Calculated properties

interstitial H near the interface of amorphous ZrO2 on amorphous Al2O3, 0.6 Å into the amorphous Al2O3 from interface 1, bonded to 1 O at charge +1, bonded to 1 Al + 1 Zr at charge -1 by HISS (remark: one site in one model; the same calculation in HSE06 missed its lab check) -> E(+1/-1) − E<sub>V</sub>, with E<sub>V</sub> of amorphous ZrO<sub>2</sub> 4.38 eV